Computed values

Al2Y3BN6 (P3m1, trigonal), in the unit cell of In3Al2BN6 by PW91 -> theoretical band gap 2.1 eV
bismuth oxyselenide (I4/mmm, tetragonal), under uniaxial strain of -2.4% in the [001] direction by PBEsol+D3(BJ) -> energy relative to the unstrained cell 3.858 meV/atom, uniaxial stress, positive in tension -2.866 GPa